First-principles data

Formula; Space group; Case; Functional; Remark; Result
strontium calcium zinc phosphide SrCaZnP2; Cmc21, no. 36; -; r2SCAN + SOC; The undoped crystal's own electrons and holes change the coefficient by 10 μV/K or more up to 10¹⁸ per cm³ at 600 K and up to 10¹⁹ at 900 K, and the second set's often at heavier doping and lower temperature too. Those values hang on the gap, and on giving electrons and holes the same relaxation time. r2SCAN usually makes a gap too narrow. HSE06 gives these bands a gap of 0.99 eV; "carrier concentration n = p in the undoped material at 300 K 1.7e+14 cm⁻³; carrier concentration n = p in the undoped material at 600 K 1.7e+17 cm⁻³; carrier concentration n = p in the undoped material at 900 K 2.2e+18 cm⁻³"
α-Na2PtO3; C2/c, no. 15; CB electrons; r2SCAN + SOC; -; "thermoelectric power at 300 K and a carrier density of 1e+18 cm⁻³ -631 μV/K; thermoelectric power at 300 K and a carrier density of 1e+19 cm⁻³ -434 μV/K; thermoelectric power at 300 K and a carrier density of 1e+20 cm⁻³ -241 μV/K; thermoelectric power at 300 K and a carrier density of 1e+21 cm⁻³ -83 μV/K"
SrAg2SiSe2S2; C2; holes; r2SCAN + SOC; The undoped crystal's own electrons and holes change the coefficient by 10 μV/K or more up to 10¹⁸ per cm³ at 900 K, and the second set's often at heavier doping and lower temperature too. Those values hang on the gap, and on giving electrons and holes the same relaxation time. r2SCAN usually makes a gap too narrow. HSE06 gives these bands a gap of 1.35 eV; "thermoelectric power at 900 K and a carrier density of 1e+18 cm⁻³ 503 μV/K; thermoelectric power at 900 K and a carrier density of 1e+19 cm⁻³ 332 μV/K; thermoelectric power at 900 K and a carrier density of 1e+20 cm⁻³ 153 μV/K"
Pr4NS3Cl3; P63mc; -; DFT (r2SCAN); -; "max. EO coefficient rij 4.56 pm/V; (n³r)_max 60.2 pm/V; max. EO figure of merit n³r/εr (εr parallel to the field) 3.52 pm/V"
TaCoSi; Pnma; -; r2SCAN + SOC; The undoped crystal's own electrons and holes change the coefficient by 10 μV/K or more up to 10²¹ per cm³ at 300 K, up to 10²¹ at 600 K and up to 10²¹ at 900 K, and the second set's often at heavier doping and lower temperature too. Those values, of which some even have their sign reversed, hang on the overlap, and on giving electrons and holes the same relaxation time. HSE06 gives these bands no gap; "a-axis electrical conductivity per relaxation time σ/τ of the undoped material at 300 K 26 ×10¹⁸ per Ω m s; a-axis electrical conductivity per relaxation time σ/τ of the undoped material at 600 K 28 ×10¹⁸ per Ω m s; a-axis electrical conductivity per relaxation time σ/τ of the undoped material at 900 K 31 ×10¹⁸ per Ω m s; b-axis electrical conductivity per relaxation time σ/τ of the undoped material at 300 K 57 ×10¹⁸ per Ω m s; b-axis electrical conductivity per relaxation time σ/τ of the undoped material at 600 K 63 ×10¹⁸ per Ω m s; b-axis electrical conductivity per relaxation time σ/τ of the undoped material at 900 K 69 ×10¹⁸ per Ω m s"
beta-strontium hafnium sulfide; -; 600 K; DFT (r2SCAN); -; "phonon thermal conductivity along the a axis 1.3 W m⁻¹ K⁻¹; κ_lat (b axis) 1.2 W m⁻¹ K⁻¹; lattice thermal conductivity along the c axis 1.1 W m⁻¹ K⁻¹"
barium yttrium silver telluride BaYAgTe3; Cmcm, no. 63; p-type carriers; r2SCAN + SOC; The undoped crystal's own electrons and holes change the coefficient by 10 μV/K or more up to 10¹⁸ per cm³ at 900 K, and the second set's often at heavier doping and lower temperature too. Those values hang on the gap, and on giving electrons and holes the same relaxation time. r2SCAN usually makes a gap too narrow. HSE06 gives these bands a gap of 1.09 eV; peak relaxation-time-normalized power factor at 300 K with S at least 100 μV K⁻¹ in absolute value 2.8 ×10¹⁰ W/(m K² s)
MnAsO4; P21/c; at 600 K; r2SCAN+U; -; "frequency ω at which the normalized cumulative κL of 100 nm grains reaches 50% 90 cm^-1; frequency ω at which the normalized cumulative κL of 100 nm grains reaches 90% 386 cm^-1"
NbRhGe; Pnma; electrons; r2SCAN + SOC; The undoped crystal's own electrons and holes change the coefficient by 10 μV/K or more up to 10²¹ per cm³ at 300 K, up to 10²¹ at 600 K and up to 10²¹ at 900 K, and the second set's often at heavier doping and lower temperature too. Those values, of which some even have their sign reversed, hang on the overlap, and on giving electrons and holes the same relaxation time. HSE06 gives these bands no gap; "peak relaxation-time-normalized power factor at 300 K 0.80 ×10¹⁰ W/(m K² s); peak relaxation-time-normalized power factor at 600 K 0.78 ×10¹⁰ W/(m K² s); peak relaxation-time-normalized power factor at 900 K 0.58 ×10¹⁰ W/(m K² s)"
silver aluminum fluoride Ag2AlF5; Immm, no. 71; 300 K; DFT (r2SCAN); -; "median group velocity of heat-carrying phonons along the direction of highest thermal conductivity 2.6 km s⁻¹; median τph (heat carriers, highest-κ direction) 0.56 ps"
magnesium aluminum nitride Mg3Al2N4; C2/c, no. 15; 600 K; DFT (r2SCAN); -; "phonon thermal conductivity along the a axis 4.4 W m⁻¹ K⁻¹; κ_lat (b axis) 4.9 W m⁻¹ K⁻¹; lattice thermal conductivity along the c axis 5.4 W m⁻¹ K⁻¹"
zirconium silicide Zr3Si2; P4/mbm, no. 127; -; DFT (r2SCAN); -; "ħω_p,a 3.4 eV; plasma energy along the c axis 3.8 eV"